Simulation summary

InAlPSb [R3m] was studied in LDA, where its D(E) averaged from about 0.2 eV below to about 0.2 eV above EF equals 0.077 states/eV per atom. hcp Sn [P6_3/mmc] was studied in PBE, where its D(E) averaged from about 0.2 eV below to about 0.2 eV above EF equals 0.555 states/eV per atom.